{"formula": "NiFe", "sg": "R-3m", "case": "-1.6% biaxial strain in the (0001) plane", "xc": "PBE", "average DOS within approximately ±0.2 eV of the Fermi level [states/eV per atom]": 0.877, "mean Fermi velocity ⟨v_F⟩ [10⁵ m/s]": 3.531, "spin polarization near the Fermi level [%]": -53.67, "largest local magnetic moment (spin contribution) [Bohr magnetons]": 2.465, "mean in-plane stress (negative in compression) [GPa]": -6.274, "expt.": "unstrained Fe0.5Ni0.5 (alloy, Fm-3m): ordered moment 2.54 μB (single crystal, for Fe, 300 K, disordered, neutron scattering)"}
{"formula": "TaMoC2", "sg": "C2/m", "xc": "MACE-MPA-0 (machine-learned potential)", "remark": "without LO-TO splitting", "maximum zone-center phonon frequency (no LO-TO splitting) [1/cm]": 663}
{"formula": "Hg2SSe", "sg": "P3m1", "case": "+1.5% uniaxial strain along [0001]", "xc": "PBE", "mean atomic volume [A^3/atom]": 29.0}
{"formula": "AlInN2", "sg": "P3m1", "xc": "GLLB-SC", "calculated direct band gap [eV]": 2.047, "expt.": "Al0.5In0.5N (alloy, wurtzite, P63mc): optical gap 2.56 eV (film, sputtered on sapphire, degenerate n-type 10^20-10^21 cm-3, Burstein-Moss shifted)"}
{"formula": "LiCuCl2", "sg": "P4/mmm", "xc": "PBEsol", "hole effective mass m_h* harmonically averaged over directions [mₑ]": 0.869}
{"formula": "Ge3Si", "sg": "P-4m2", "xc": "rev-vdW-DF2", "mean atomic volume [A^3/atom]": 23.0}
{"formula": "CdSnO2", "sg": "I4mm", "case": "on the lattice of ZnSnO2", "xc": "PBE", "calculated energy band gap [eV]": 0.84}
{"formula": "LiEuBi", "sg": "Pnma", "xc": "PBE+U", "largest local magnetic moment (spin contribution) [Bohr magnetons]": 6.750}